First-principles data

Mo(110) with 0.5 ML O in threefold hollows, (2×1), band of the in-plane vibration of H bonded to three Mo (the lower in wavenumber of 2 such; one mode per cell) at the reacting site after the step H2S → SH* + H* (H2S dissociates at a bond to H), cell area 1.1 nm² / r2SCAN+rVV10 (remark: such values missed their lab check in r2SCAN+rVV10; the product may have lower forms) / harmonic vibrational frequency 696 cm^-1 / harmonic frequency ω of the deuterated analog (D for H) 493 cm^-1